When the gas-phase oxidative addition W(CO)5 + HBr → WHBr(CO)5 is calculated with ωB97X-D3(BJ) (remark: the path may end in a higher isomer of the product), the charge on the tungsten centre in the product by Hirshfeld partitioning is 0.07 e.

We ran r2SCAN-D4//ωB97X-D3(BJ) on the gas-phase ligand exchange Mo((CH3)3CN)2(N(CH3)2)2 + SiH(CH3)3 → MoH((CH3)3CN)2(N(CH3)2) + Si(CH3)3(N(CH3)2) (remark: not checked against measurements) and found that its molar reaction enthalpy Δ_rH at T = 298 K is 7.4 kJ mol⁻¹.

We ran DD-PBE0 on HSE06 geometries on a complex of a substitutional N impurity at the O site and a substitutional Al impurity at the Hf site (N_O–Al_Hf) in HfZrO4 (space group #7) (polar orthorhombic phase, Hf and Zr in alternate (001) planes, charge +1, spin 1/2, on the O site with 2 Hf and 1 Zr at a mean 2.11 Å, about C1 symmetry, nucleus: Al with 4 O at 1.81 to 2.00 Å and 1 N at 1.93 Å, part of the defect, 1.93 Å from the atom with the most spin) (remark: the isotropic part lacks core polarization) and found that its ²⁷Al Fermi contact coupling A_iso is -32.5 MHz and its b(²⁷Al) = (A_∥ − A_iso)/2 is 0.72 MHz.

When the reaction SiHCl3* → SiCl3* + H* on Si-terminated C54-TiSi2(111) precovered with 8.8 Br per nm² (1.36 nm² cell) is calculated with harmonic transition-state theory on RPBE//rev-vdW-DF2 (remark: the layer has a lower arrangement that the search missed; the surface itself rearranges; the search may have missed a lower arrangement of the layer; may include a further rebuilding of the surface; the layer is metastable; may be too fast, as any rise to the separated fragments isn't counted), the log10 of the probability of reaction per impinging gas molecule at 300 °C, provided the layer does not block it is -23.8.

When AlClI2 on Al-terminated D0₂₃-ZrAl3(110) is calculated with rev-vdW-DF2 (remark: some starts fell apart, so it may be short-lived), the shortest Al–Zr bond length between adsorbate and surface is 2.79 Å, the shortest adsorbate-surface Al-Al bond length is 2.84 Å, the shortest Cl–Al bond length between adsorbate and surface is 2.37 Å, the shortest I–Al bond length between adsorbate and surface is 2.88 Å, the Al–Cl bond distance in the adsorbate is 2.39 Å and the maximum Al-I bond length within the adsorbate is 2.75 Å.

We ran HISS on a substitutional Au impurity at the Cd site (Au_Cd) in cubic CdTe (M_tot = 1 μ_B at q = 0, M_tot = 0 μ_B at q = -1) (remark: such values missed their lab check) and found that its vertical luminescence energy for conduction-band electron capture, initial defect charge 0 is 1.28 eV, its vertical optical transition energy for electron ionization at q = -1 is 1.60 eV, its vertical transition energy for radiative hole capture, initial charge state -1 is 0.25 eV and its vertical hole photoionization energy of the defect in charge state 0 is 0.57 eV.

When a C atom (bonded to O and 2 C; one of 2 alike) of intact adsorbed acetylacetone (enol) on bare InP(110) (coverage 0.68 per nm²) is calculated with HSE06 ΔSCF on r2SCAN+rVV10 geometries (remark: not checked against measurements; less sure, as electrons probably drifted into a level that the hole pulls down), the core-electron binding-energy shift of C 1s relative to C bonded to O and 2 C in Hacac vapour, C–O 1.25 Å, C–C 1.43 to 1.50 Å is -0.82 eV.

We ran r2SCAN on r2SCAN+rVV10 geometries on a free-standing (101) film of 6 cation layers cut from tetragonal (P42/nmc) ZrO2 (indexed on a 3.6 × 3.6 × 5.2 Å cell, bare, doped with 1 Zn for Zr and 1 O vacancy per 45 Å² cell, dopants in the outermost cation layer) (remark: the same calculation in r2SCAN+rVV10 missed its lab check; the doped film is only metastable; the doped film is only metastable with the dopants in the middle; includes a rearrangement of a face with the dopants in the middle) and found that its Zn dopant segregation energy from the center of the film (negative favors segregation) is -1.301 eV per Zn.

We ran B3LYP-D4/C-PCM with no outer waters on the WO2(C7H4O3)(OH)2²⁻ ion in water solution (distorted octahedral, singlet, ligand bound by 1 carboxyl O and 1 phenolic O; ligand, in any protonation state: salicylate) and found that its largest harmonic wavenumber is 3808 cm^-1.

When a Ge atom (bonded to 3 O at 1.75 to 1.77 Å and 1 Ge at 2.51 Å; 1.4 Å from the defect's centre; 2.9 Å into the amorphous GeO2 from the interface) at an O vacancy (charge 0; 1.5 Å into the amorphous GeO2 from the interface) in a stack of Ge(001)–GeO2 interface is calculated with PBEsol ΔSCF on HSE06 geometries (remark: atoms' shifts narrowly missed their lab check; one small model of the interface), the Ge 2p CLS vs. the same atom with the defect absent is -0.63 eV, the Ge 2p ΔBE, initial-state part (with defect minus without, same atom) is 0.02 eV and the core-hole screening contribution to the Ge 2p shift with respect to the same atom in the absence of the defect is -0.65 eV.

When NH3* → NH2* + H* on Al/Ni-terminated NiAl(110) with 6.4 preadsorbed NH per nm² (surface cell area 0.94 nm²) is calculated with RPBE//rev-vdW-DF2 (remark: the surface itself rearranges), the activation energy from the adsorbed reactant is 1.14 eV.

We ran optB86b-vdW on a bilayer of α-In2Se3-type Al2Te3 (fourfold side up) on α-In2Se3-type Al2Te3 (fourfold side down) sliding from AbBcA BcAaB to AbBcA CaBbC stacking (registry given bottom first, anions in caps) (remark: not checked against measurements) and found that its lattice constant set equal to that of the freestanding monolayer is 4.090 Å.

When an F atom (bonded to C; one of 3 alike) of intact adsorbed CF4 on bare monoclinic-phase ZrO2 (-111) substrate (adsorbed at a surface density of 0.75 × 10¹⁴ per cm²) is calculated with PBEsol ΔSCF on r2SCAN+rVV10 geometries (remark: its lab check passed, but had no case like this), the E_B(F 1s) (adsorbate-free surface E_vac = 0, calibrated to one experimental line) is 695.00 eV.

When Pd migration by the vacancy mechanism in HfN (space group Fm-3m) (on N's site, paired with a vacancy of N) is calculated with PBEsol on r2SCAN geometries (remark: the same calculation in r2SCAN missed its lab check), the extrinsic diffusion activation energy (fixed vacancy concentration) is 3.35 eV.

When an In atom (bonded to 6 O; 3.97 Å from the defect) at an O vacancy holding one H (charge +1; as H on metal; the missing O was bonded to 1 In and 3 Zn; nearest metals Zn at 1.9 Å, Zn at 2.0 Å, In at 2.3 Å, Zn at 2.6 Å and Zn at 3.4 Å) in amorphous InZnO_x (In/Zn = 1/2) is calculated with DFT-r2SCAN (remark: such values missed their lab check, which had only other elements; a learned potential made the glass), the quadrupole coupling constant C_Q of ¹¹⁵In is -124 MHz and the quadrupole asymmetry parameter η is 0.51.

We ran DFT-r2SCAN on a Zn atom (bonded to 4 O; 3.73 Å from the defect) at an O vacancy holding one H (charge -1; as H on metal; the missing O was bonded to 1 In and 3 Zn; nearest metals Zn at 1.9 Å, Zn at 2.1 Å, Zn at 2.1 Å, In at 2.2 Å and Zn at 3.1 Å) in amorphous InZnO_x (In/Zn = 1/3) (remark: such values missed their lab check; a learned potential made the glass; it may ionize in a larger cell; metals trap two of the electrons, and in HSE06 such forms are almost never as stable as charge +1) and found that its ⁶⁷Zn NQCC (C_Q) is 18.5 MHz and its quadrupole asymmetry parameter η is 0.80.

When F at an N vacancy near the interface of hexagonal BN with monolayer WSe2 (1.9 Å into the h-BN from interface 1) is calculated with r2SCAN+rVV10 (remark: one site in one model; includes a wider rearrangement of the stack; its depth differs with its charge; not checked against measurements), the reaction energy for passivation exchanging atoms with gas-phase F2, Fermi level at mid-gap of monolayer WSe2, exothermic negative is -4.51 eV and the passivation reaction energy (negative if exothermic) from HF, releasing 1/2 H2 (Fermi level at mid-gap of monolayer WSe2) is -1.70 eV.

We ran rev-vdW-DF2 on r2SCAN+rVV10 geometries on one C atom on free-standing graphene with a six-atom hole (one ring) (remark: barely checked against measurements) and found that its atomic binding energy at the strongest binding site (free-atom reference, exothermic positive) is 8.31 eV and its energy of the most stable site referenced to the pristine-sheet adatom is -6.97 eV.

When the reaction Si-C + CH3OH → Si-OCH3 + H-C of one molecule with one Si-C bond in a-SiC:H with 42 at.% H (modeled as Si40C44H60) (d(Si–C) = 1.89 Å, bond selected for a low-lying product, attacked Si 4-fold coordinated by C, leaving C bonded to 1 H and 3 Si, angles 84°, 113°, 116° to the bond) is calculated with rev-vdW-DF2 on r2SCAN+rVV10 geometries (remark: not checked against measurements; the glass is a bond-switching model), the ΔE(free molecule + empty glass → pre-reaction complex) is 0.11 eV.

We ran harmonic transition-state theory on rev-vdW-DF2 on CH3CHCHC(CH3)O(ads) → CH3CCHC(CH3)O(ads) + H(ads) on Al/Cu-terminated θ-CuAl2(101) (remark: this method missed its lab check on barriers) and found that its log10 of the forward rate constant in s⁻¹ at 200 °C is 3.3, its log10 of the forward rate constant in s⁻¹ at 300 °C is 5.1, its log10 of the forward rate constant in s⁻¹ at 400 °C is 6.4 and its log10 of the probability of reaction per surface impingement from the gas at 300 °C is 0.0.

We ran DFT-r2SCAN on a (V_O + 2H) defect near the interface of Al2O3 with the GaN(0001) substrate (2.7 Å into amorphous Al2O3 from interface 1 (Ga face, (0001), of GaN)) (remark: one site in one model; shallow levels aren't counted; the passivant doesn't stay bonded at the defect; includes a wider rearrangement of the stack) and found that its equilibrium trap charge state with the Fermi level at E_v of GaN is 4 e and its charge state with the lowest formation energy for E_F at the CBM of GaN is 0.00 e.

We ran DFT-HSE06 on Ni in an interstitial position (Ni_i) in cubic Sc2O3 (space group #206) (remark: a lower state may be missing; this method missed its lab check on levels) and found that its ZPL energy for hole capture by the +1 charge state is 3.24 eV, its E_rel (h⁺ capture at q = +1) is 1.29 eV, its average vibrational quantum for hole capture by a center of charge +1 is 65 meV, its Huang–Rhys factor S (lower bound, hole capture, q = +1) is 19.9, its classical activation barrier to radiationless hole capture at a centre of charge +1 is 0.74 eV and its photoluminescence peak energy for radiative recombination of a valence-band hole with the defect in charge state +1 is 1.95 eV.

When [WO(C6H4O2)(OH)(H2O)2] in aqueous solution (distorted octahedral, doublet, ligand bound by 2 phenolic O; ligand, in any protonation state: catecholate) is calculated with ωB97M-V/SMD//B3LYP-D4 with no outer waters, the W charge in Knizia's intrinsic atomic orbital scheme is 1.90 e, the IAO charge on the benzene-1,2-diolate ligand is -1.08 e, the mean net charge per inner-sphere water molecule in the intrinsic atomic orbital basis is 0.18 e, the IAO charge on the hydroxide ligand is -0.48 e, the intrinsic atomic orbital (IAO) partial charge of the oxo ligand is -0.69 e and the IAO charge on the most positive H is 0.452 e.

When the reaction MoO2(acac)2* → MoO2(CH3C(O)CC(CH3)O)(acac)* + H* on Mo(110) precovered with 4.6 H per nm² (1.75 nm² cell, acac: acetylacetonate) is calculated with optB88-vdW//rev-vdW-DF2 (remark: the same calculation in rev-vdW-DF2 missed its lab check on clean surfaces' barriers; an adsorbed state may be short-lived), the activation energy from the adsorbed reactant is 0.80 eV.

When a Ga atom (bonded to 4 O; 2.97 Å from the defect) at interstitial H (charge -1; as H on metal; nearest metals In at 1.7 Å, Ga at 2.3 Å, Ga at 2.7 Å, Ga at 2.9 Å and Ga at 3.0 Å) in amorphous InGaO_x (In/Ga = 1/5) is calculated with DFT-r2SCAN (remark: not checked against measurements; a learned potential made the glass; usually not the lowest form at this charge; includes a lasting rearrangement of the glass; without the cell's charged background, about 0.2 eV higher per unit of positive charge; with the core hole its sign may differ), the Ga 1s binding energy shift without final-state effects, relative to the Ga average in the defect-free film is -0.05 eV and the initial-state ΔBE(Ga 1s) vs. the same atom without the defect is -0.21 eV.

When one impact of a neutral 5 eV H atom on a-SiO2 surface with 4.1 Si-CH3 moieties per nm² (incidence along the normal, b = 1.28 Å to H at height 1.7 Å above the top and b = 1.40 Å to C at height 0.8 Å above the top, aimed 0.1 Å from the highest Si atom, slab at 0 K, depths referenced to the host's highest atom, positive below, negative above) is calculated with r2SCAN molecular dynamics (remark: one trajectory, not a mean; a learned potential made the glass), the E_k(slab) after 0.3 fs is 0.00 eV, the E_k(slab) after 2.3 fs is 0.00 eV, the E_k(slab) after 4.4 fs is 0.00 eV, the E_k(slab) after 6.4 fs is 0.00 eV, the E_k(slab) after 8.5 fs is 0.01 eV and the E_k(slab) after 10.7 fs is 0.07 eV.

We ran CCSD(T)//ωB97X-D3(BJ) on the gas-phase dissociative electron attachment e⁻ + NbF5(PH3) → NbF4(PH3)⁻ + F (remark: not checked against measurements; a ground state's spin is unsure) and found that its thermodynamic energy threshold E_thr at 0 K is 4.16 eV.

We ran transition-state theory on HSE06-D3(BJ)//r2SCAN+rVV10 on the reaction Si2H6(g) → SiH3* + SiH3* (dissociative adsorption) at two top atoms that face each other across a trough (bare Si and bare Si) on otherwise H-terminated Si(110) (1.25 nm² surface cell) (remark: r2SCAN+rVV10 missed its lab check on barriers; a barrierless path may exist) and found that its log10 of the rate constant in s⁻¹ from the adsorbed state at 800 °C is 9.3 and its log10 of the rate constant in s⁻¹ from the adsorbed state at 1000 °C is 9.6.

We ran rev-vdW-DF2 on an ordered monolayer of the carboxylic acid C5H10O2 (R-COOH → RCOO* + ½ H2, R = butyl) on clean Cu(110) single-crystal surface (3.72 molecules/nm², 1 per cell) (remark: not checked against measurements; a thicker slab binds a little more weakly) and found that its ΔE_rxn per molecule (vs uncoated surface + gas, negative if favourable) is -1.40 eV and its grafting energy per unit area from the vapour onto the ungrafted surface (negative = favourable) is -5.2 eV/nm².

We ran DFT-r2SCAN on an In atom (bonded to 6 O; 3.82 Å from the defect) at an O vacancy (charge +2; the missing O was bonded to 2 In, 1 Ga and 1 Zn; nearest metals Zn at 2.2 Å, Ga at 2.3 Å, In at 2.5 Å, In at 2.5 Å and Ga at 3.2 Å) in amorphous indium gallium zinc oxide with an atomic ratio of In:Ga:Zn = 4:1:1 (remark: such values missed their lab check, which had only other elements; a learned potential made the glass; includes a lasting rearrangement of the glass) and found that its quadrupole coupling constant C_Q of ¹¹⁵In is 151 MHz and its quadrupole asymmetry parameter η is 0.66.

We ran RPBE//rev-vdW-DF2 on the reaction Hf(N(CH3)2)3Cp(g) + 6 SiH2Cl2(g) → HfSi(s) + 2 SiHCl3(g) + 3 SiCl2(g) + 4 C2H4(g) + 3 HCN(g) + 7 H2(g) (remark: this method missed its lab check, putting depositions too far uphill) and found that its electronic energy of reaction is 10.36 eV, its Gibbs reaction energy at 200 °C, all gases at 1 bar each is 1.07 eV, its Gibbs reaction energy at 300 °C, all gases at 1 bar each is -0.61 eV and its Gibbs reaction energy at 400 °C, all gases at 1 bar each is -2.28 eV.

When an In atom (neighbours O at 2.05, 2.07, 2.09, 2.18 and 2.42 Å; nearest metal In at 3.17 Å; 3.77 Å from the defect) at interstitial H (charge +1; as a hydroxyl; nearest metals In at 2.8 Å, Zn at 2.8 Å, In at 2.9 Å, Ga at 3.4 Å and In at 3.7 Å) in amorphous In-Ga-Zn oxide (In:Ga:Zn = 10:1:1) is calculated with HSE06 ΔSCF on r2SCAN geometries (remark: not checked against measurements; a learned potential made the glass; includes a lasting rearrangement of the glass; without the cell's charged background, about 0.2 eV higher per unit of positive charge), the In 3d chemical shift in binding energy, referenced to the average of all In sites in the defect-free film is -0.05 eV.